First-principles data

(101)-oriented LaRhNiSnAs surface (P4/nmm, no. 129), t_film = 11.9 Å; r²SCAN; surface formation energy 1.05 J/m^2
ordered Ga0.25Al0.75P0.25As0.75 (P3m1, no. 156), neutral As_{Ga}, 32-site supercell, all Δμ = 0 relative to the elemental phases; MS2 (remark: doubtful: it includes the strain energy of another functional's geometry); defect formation energy 2.12 eV